AgAl [P42/mmc] / DFT-r2SCAN / lattice constant a 5.844 Å / lattice parameter c 3.843 Å / crystal density 6.824 g/cc / mean distance to the closest neighbouring atom 2.796 Å
Nb4Rh4Sn3Sb [P-43m], -0.5% (111) biaxial strain / DFT-r2SCAN / lattice constant a 6.158 Å / crystal density 8.968 g/cc / mean distance to the closest neighbouring atom 2.656 Å / d_min(Sn–first shell) 2.673 Å / first-shell Sn bond distance (max.) 2.680 Å / perpendicular strain ε⊥ along the (111) normal 0.492 %
Ca3Cd2Cu2As4 [P-3m1], -0.75% biaxial strain in the (11-20) plane / DFT-r2SCAN / lattice constant a 4.243 Å / lattice parameter c 15.03 Å / crystal density 5.438 g/cc / mean distance to the closest neighbouring atom 2.678 Å / d_min(Cd–first shell) 2.646 Å / first-shell Cd bond distance (max.) 3.106 Å
Ag2HgSnSTe3 [Cm], pressurized to 6 GPa / DFT-PBEsol / lattice constant a 8.462 Å / b 8.729 Å / lattice parameter c 7.085 Å / crystal density 7.564 g/cc / mean distance to the closest neighbouring atom 2.529 Å / d_min(S–first shell) 2.389 Å
MoPd2 [Cmcm] / DFT-r2SCAN / lattice constant a 8.261 Å / b 4.831 Å / lattice parameter c 4.461 Å / crystal density 11.52 g/cc / mean distance to the closest neighbouring atom 2.736 Å
Ba3BeN2O [P4/mmm] / DFT-HSE06 / lattice constant a 4.043 Å / lattice parameter c 8.791 Å / crystal density 5.374 g/cc / mean distance to the closest neighbouring atom 2.181 Å
V2TaSn [Cmcm], -1.5% (001) biaxial strain / DFT-r2SCAN / lattice constant a 6.013 Å / b 9.224 Å / lattice parameter c 4.589 Å / crystal density 10.48 g/cc / mean distance to the closest neighbouring atom 2.641 Å / d_min(Ta–first shell) 2.614 Å
Pb2CdSn2S5 [R-3m], +1.5% (0001) biaxial strain / DFT-r2SCAN / lattice constant a 4.175 Å / lattice parameter c 49.39 Å / crystal density 6.177 g/cc / mean distance to the closest neighbouring atom 2.900 Å / d_min(Sn–first shell) 2.913 Å / first-shell Sn bond distance (max.) 2.926 Å
Ba2AuP [Fm-3m], +0.75% (111) biaxial strain / DFT-r2SCAN / lattice constant a 7.905 Å / crystal density 6.760 g/cc / mean distance to the closest neighbouring atom 3.390 Å / d_min(Ba–first shell) 3.389 Å / first-shell Ba bond distance (max.) 3.434 Å / perpendicular strain ε⊥ along the (111) normal -0.624 %
AuGeTe4 [C2/m], -2.4% (010) biaxial strain / DFT-PBEsol / lattice constant a 12.33 Å / b 4.284 Å / lattice parameter c 6.915 Å / crystal density 8.515 g/cc / mean distance to the closest neighbouring atom 2.770 Å / d_min(Te–first shell) 2.736 Å
ordered Ge0.75Si0.25O2 [Pmmm] / DFT-r2SCAN / lattice constant a 2.820 Å / b 6.143 Å / lattice parameter c 6.180 Å / crystal density 5.799 g/cc / mean distance to the closest neighbouring atom 1.842 Å
CaPb2WO6 [C2/m] / DFT-HSE06 / lattice constant a 9.900 Å / b 5.786 Å / lattice parameter c 6.010 Å / crystal density 8.562 g/cc / mean distance to the closest neighbouring atom 2.071 Å / angle β between the conventional lattice vectors a and c 124.2 °